First-principles data

GaHg2CuS4 (I-42m)
functional: r2SCAN
formation enthalpy: -0.4 eV atom⁻¹

(10-10) AlHf2B6 surface (P6/mmm), 18.5 Å thick film
functional: optB88-vdW
average DOS within approximately ±0.2 eV of the Fermi level: 0.244 states/eV per atom

Ti5IrGa2 (I4/mmm), (100) surface, 11.3 Å film
functional: LDA
remark: doubtful: it includes the strain energy of another functional's geometry
γ_surf: 2.3 J m-2

LuLiC2O6 (R-3), point defect In_Lu, site fraction 1/4
functional: r2SCAN
remark: doubtful
lattice constant c: 15.54 angstrom

Mg2Sr2Sb3 (P-1), neutral point defect V_Sb (3-fold site), simulation box of 28 atoms
functional: HSE06
calculated widest band gap in the vicinity of the Fermi level: 0.454 eV
calculated gap between the highest occupied and lowest unoccupied levels: 0.454 eV
net spin magnetization integrated over the cell: 1 μB
largest local magnetic moment (spin contribution): 0.169 μB

Co2Zn2Ga (P4/mbm)
functional: PBEsol
remark: without LO-TO splitting
highest-frequency Γ mode without LO–TO splitting: 341 cm^-1

(101) Ni3Fe2Mn surface (P4/nmm), 9.9 Å thick film
functional: PBEsol
net magnetization: 1.7 μB/atom

Al4FeSc2Si2 (I4/mmm), neutral point defect V_Al, 36-atom cell, chemical potentials of the pure elements
functional: PBEsol
remark: doubtful: it relaxed to a cell whose proportions differ from the given one's by over 8%
defect formation energy: 2.4 eV

Pt3SeS5, point defect Sb_Pt (next to 6 S) in a sheet, site fraction 1/9
functional: vdW-DF2
remark: doubtful: it includes the strain energy of another functional's geometry
substitution energy: 0.9 eV

Co4BC (Fdd2)
functional: WC
remark: doubtful: it includes the strain energy of another functional's geometry
formation enthalpy: 0.0 eV atom⁻¹

Pd6HfSc (P4/mmm), point defect Co_Pd (next to 8 Pd and 4 Sc), site fraction 1/24
functional: r2SCAN
lattice parameter along the a axis: 3.977 angstrom
lattice constant c: 7.904 angstrom
avg. dopant–NN distance (12 neighbors): 2.795 angstrom
relative change in volume per atom: -0.577 %

Al3Au7 (P63mc), neutral point defect V_Au (7-fold site), simulation box of 40 atoms
functional: r2SCAN
mean outward relaxation of the nearest neighbours around the defect: -0.089 angstrom
largest displacement of a host atom: 0.133 angstrom

PdPtFe4 (F-43m), point defect Au_Fe, doped with 25% gold
functional: PBEsol
lattice parameter along the a axis: 6.942 angstrom
avg. dopant–NN distance (6 neighbors): 2.520 angstrom
relative change in volume per atom: 13.01 %

(001) InCa3N3 surface (Cmcm), 7.5 Å thick film
functional: r2SCAN+rVV10
electron affinity (EA): 3.1 eV

NiGe (P213)
functional: HSE06
average DOS within approximately ±0.4 eV of the Fermi level: 0.300 states/eV per atom

BaLa8Ir4 (C2/m)
functional: MACE-MPA-0 (machine-learned potential)
formation enthalpy: -0.6 eV atom⁻¹

Al2Cu2NiRhHf2 (P-4m2), neutral point defect V_Ni, simulation box of 32 atoms
functional: r2SCAN
mean outward relaxation of the nearest neighbours around the defect: -0.019 angstrom
largest displacement of a host atom: 0.088 angstrom

Cu2Pt (P-3m1)
functional: r2SCAN+SOC
average DOS within approximately ±0.2 eV of the Fermi level: 0.364 states/eV per atom

V2CdBr6 (C2/m)
functional: rVV10
remark: not the ground state
shear modulus (VRH average): 11.56 GPa
VRH Young's modulus: 30.03 GPa
largest local magnetic moment (spin contribution): 2.652 μB
isotropic Poisson ratio (VRH): 0.299

NiHf3C (Cmcm)
functional: r2SCAN
calculated VBM–CBM gap: 0.0 eV

Sc4As3Te (P63/mmc), point defect Pb_As (site 1 of 2), site fraction 1/18
functional: HSE06
average DOS within approximately ±0.4 eV of the Fermi level: 0.222 states/eV per atom

In8As5Sb3 (Pm)
functional: mBEEF
calculated gap between the highest occupied and lowest unoccupied levels: 0.000 eV

Ni4La2GeSb3 (P-4m2), point defect Bi_Sb (4-fold site), site fraction 1/12
functional: rev-vdW-DF2
average DOS within approximately ±0.4 eV of the Fermi level: 0.554 states/eV per atom

AgPdO2 (C2/m), neutral point defect Ag_Pd (6-fold site), simulation box of 24 atoms
functional: r2SCAN
mean outward relaxation of the nearest neighbours around the defect: 0.082 angstrom
largest displacement of a host atom: 0.152 angstrom